Calculated properties

- hexagonal Al12O17(10-10) surface (P63mc): DFT-r2SCAN surface energy per unit area 1.32 J/m2
- monoclinic GdAg12Cd11Ga12AsTe35(1 1 0) surface (Cm): r2SCAN+rVV10 surface energy per unit area 0.46 J/m2
- orthorhombic Ni4B3(1 0 1) surface, spin-paired calculation: DFT-PBEsol surface energy per unit area 2.52 J/m2
- monoclinic TiPd3Zn2(1 1 1) surface (P2/m): DFT-r2SCAN surface energy per unit area 1.32 J/m2
- tetragonal Gd2CuO4(1 0 3) surface (I4/mmm): r2SCAN+U+rVV10 surface energy per unit area 1.34 J/m2
- rhombohedral YFe3(01-15) surface (R-3m): DFT-r2SCAN surface energy per unit area 1.75 J/m2
- orthorhombic KNb2O5(0 1 0) surface (Cmcm): DFT-r2SCAN surface energy per unit area 0.22 J/m2
- orthorhombic Hf5Pt2In4(2 1 0) surface (Pnma): DFT-r2SCAN surface energy per unit area 1.55 J/m2
- orthorhombic BaAl2Te4(0 1 1) surface (Cccm): r2SCAN+rVV10 surface energy per unit area 0.31 J/m2
- TlCu3O2 (R-3m), (0001) surface: r2SCAN+U+rVV10 surface energy per unit area 0.25 J/m2
- cubic Fe7Co8Al(1 0 0) surface (Pm-3m): DFT-r2SCAN surface energy per unit area 2.89 J/m2
- Cu2CdGe3S8 (P2), (100) surface: DFT-r2SCAN surface energy per unit area 0.61 J/m2
- tetragonal KSn2I4Br(1 0 2) surface (I4/mcm): DFT-r2SCAN surface energy per unit area 0.09 J/m2
- Li3BiZn2O6 (P3112), (10-12) surface: r2SCAN+rVV10 surface energy per unit area 1.13 J/m2
- orthorhombic MoGa2(3 0 1) surface (Fddd): DFT-r2SCAN surface energy per unit area 1.58 J/m2
- monoclinic Sc5O7(3 1 -1) surface (C2/m): DFT-r2SCAN surface energy per unit area 1.30 J/m2